{"formula": "Ba₃Cu₄P₄", "sg": "P-3m1, no. 164", "case": "Zr at the Ba position (site 2 of 2), site fraction 1/9", "xc": "r²SCAN", "substitution energy [eV]": 0.1}